Calculated properties

* bare monoclinic ZrO2(-111), surface Zr atom (bonded to 7 O, and to F of the adsorbate; 1.6 Å below the adsorbate-free surface's top heavy atom) beside reacted SiF4 (split into F3Si (on O and Zr) and F (on Zr)), coverage 0.75 per nm²: r2SCAN on r2SCAN+rVV10 geometries (remark: other products may be lower) ground-state Bader charge of Zr 2.66 e, QTAIM charge of Zr in the presence of the core hole, including the hole's charge 2.71 e